Simulation summary

Q: What does r2SCAN give for the 119Sn Mössbauer spectrum of Ti6ZnSn (space group Pm-3)?
A: The isomeric shift of Sn referred to CaSnO$_{3}$ or SnO$_{2}$ is 1.54 mm/s, the QS(Sn) is 0.04 mm/s, the V$_{zz}$ at the Sn nucleus is -0.46 ×10²¹ V/m² and the (V$_{xx}$ − V$_{yy}$)/V$_{zz}$ at the Sn site is 0.71.

Task: estimate the r2SCAN+rVV10 result for the 119Sn Mössbauer spectrum of triclinic CsSnS$_{3}$ (space group P$\bar{1}$, #2).
Answer: isomeric shift of Sn referred to CaSnO$_{3}$ or SnO$_{2}$ 1.22 mm/s, QS(Sn) 0.52 mm/s, V$_{zz}$ at the Sn nucleus -6.22 ×10²¹ V/m² and (V$_{xx}$ − V$_{yy}$)/V$_{zz}$ at the Sn site 0.12

Q: What does r2SCAN give for the 119Sn Mössbauer spectrum of ThNiSn (space group F-43m)?
A: The isomeric shift of Sn referred to CaSnO$_{3}$ or SnO$_{2}$ is 1.77 mm/s and the QS(Sn) is 0.00 mm/s.

Task: estimate the r2SCAN+rVV10 result for the 119Sn Mössbauer spectrum of Y6SnSb2 (space group P-62m).
Answer: isomeric shift of Sn referred to CaSnO$_{3}$ or SnO$_{2}$ 1.77 mm/s, QS(Sn) 1.02 mm/s, V$_{zz}$ at the Sn nucleus -12.4 ×10²¹ V/m² and (V$_{xx}$ − V$_{yy}$)/V$_{zz}$ at the Sn site 0.03